Simulation summary

| formula | case | method | remark | formation energy of substitutional Sc on the Ti site (referenced to the elemental solids) [eV] | impurity segregation energy, E(this site) − E(same site type 4.7 Å deep) [eV] |
|---|---|---|---|---|---|
| Sc in place of one Ti atom 1.0 Å below the Si-terminated C54-TiSi2(111) surface | axes a < b < c | rev-vdW-DF2 | this method missed its lab check on pure metals; the clean surface is partly reconstructed | 0.05 | -0.57 |